DFT results

| crystal | space group | system | measured | theory | theoretical energy band gap [eV] |
|---|---|---|---|---|---|
| trigonal K<sub>2</sub>GeF<sub>6</sub> | - | -1.5% uniaxial deformation along [0001] | - | HSE06@PBE | 8.47 |
| spinel Si<sub>3</sub>N<sub>4</sub> | - | (001) biaxial strain, ε = +1% | unstrained Si3N4 (c (cubic), Fd-3m): band gap 4.8 eV | PBE+D4 | 3.18 |
| TiZrSr<sub>2</sub>O<sub>6</sub> | Fm-3m, cubic | - | - | GW (G₀W₀@PBE) | 3.88 |
| CsCl-type AuLi | Pm-3m, cubic | - | - | PW91 | 0.00 |
| GeC | P3m1, trigonal | (0001) biaxial strain, ε = -3% | - | PBEsol+D3 | 1.68 |
| SnC | P6<sub>3</sub>mc, hexagonal | - | - | HSE06@PBE | 1.45 |
| Ag3Co | Imm2 | - | - | GGA-PBEsol | 0.00 |
| ZrWAlC | P3m1 | P3m1 order with 33% unlike pairs | - | rSCAN | 0.00 |